Computed values

When a neutral chromium-on-tungsten antisite (site 2 of 3) in W₃CrCN₃ (No. 156) (32-atom cell, from the pure elements) is calculated with r2SCAN, the defect formation enthalpy ΔH_f is -0.1 eV.
We ran PBEsol on a neutral germanium-on-tin antisite in ordered HfSn₀.₅Ge₀.₅O₄ (No. 35) (48-atom cell, from the pure elements) and found that its defect formation enthalpy ΔH_f is 0.4 eV.